| Formula | Space group | System | Functional | Remark | Result |
|---|---|---|---|---|---|
| MgGe0.75Si0.25As2 | I-42d | random alloy | HSE06 | - | calculated bandgap bowing coefficient b 0.25 eV |
| VSbP2O8 | P21/m | - | r2SCAN + spin-orbit coupling | - | mL(V) with the spin axis along [1 0 0.36] -0.035 μB |
| dibarium magnesium disilicate | C2/c | vacant O site, Wyckoff position 8f (0.2, 0.16, 0.77) | r2SCAN with HSE06 band edges | further charges may be stable | (2+/0) thermodynamic transition level above the valence band edge 3.18 eV; (2+/0) thermodynamic transition level below the conduction band edge 3.07 eV |
| MgMnV(PO4)2F2 | P1 | - | r2SCAN+U shifted to the HSE06 gap | - | α_dir(589 nm) 8.7 per μm |